DFT results

Ga2Al2PAs3 [Fmm2], under biaxial strain of -1.5% in the (001) plane; OFR2; volume 21.6 Å³ per atom
BaY2O4 [Fd-3m]; r2SCAN+D3(BJ)-ATM; heat of formation -3.60 eV/atom
Ag3VTe4 [P-43m], -2% biaxial strain in the (110) plane; PET-OMat-S (machine-learned potential) (remark: without LO-TO splitting); top zone-centre optical mode 256 1/cm
InGa2AlO6 [R-3], -0.75% biaxial strain in the (0001) plane; HLE16; direction-averaged optical dielectric constant 3.347; long-wavelength index of refraction (isotropic average) 1.829; linear birefringence (e-ray index minus o-ray index) -0.136